## B1 strontium monoselenide, sodium-on-strontium substitution
r2SCAN+rVV10 with HSE06 band edges results
remark: further charges may be stable
PL FWHM (300 K, electron capture, initial charge 0): 0.33 eV

## zircon (ZrSiO₄), defect pair of an yttrium-on-zirconium substitution and a phosphorus-on-silicon substitution
PBE0 results
binding energy (energy cost of separating the pair) for (P_Si–Y_Zr)⁺ from P_Si⁺ + Y_Zr⁰: 0.20 eV
binding energy (energy cost of separating the pair) for (P_Si–Y_Zr)⁰ from P_Si⁺ + Y_Zr⁻: 0.45 eV
binding energy (energy cost of separating the pair) for (P_Si–Y_Zr)²⁻ from P_Si⁻ + Y_Zr⁻: -0.03 eV